Computed values

| formula | space group | system | functional | result |
|---|---|---|---|---|
| monoclinic HfZrTi2O8 | Pm | +2% biaxial strain in the (001) plane | MACE-MPA-0+D3(BJ) (machine-learned potential) | V/N 12 Å^3/atom |
| CoAl5 | P2/m | - | revTPSS | density of electronic states g(E) within roughly 0.2 eV on either side of the Fermi level 0.373 states/eV per atom |
| Bi4AsTe4I | C2/m | +2% biaxial strain in the (100) plane | PBE+D3 | theoretical electronic band gap 0.0 eV |
| trigonal SnSi2CGe2 | P3m1 | +1% biaxial strain in the (0001) plane | LDA | E_strained − E_unstrained 2.669 meV atom⁻¹; average in-plane stress (tensile positive) 2.241 GPa |